DFT results

DFT-PBEsol gives Mg4S3Te (space group Cm) a volume per atom of 25 Å3/atom.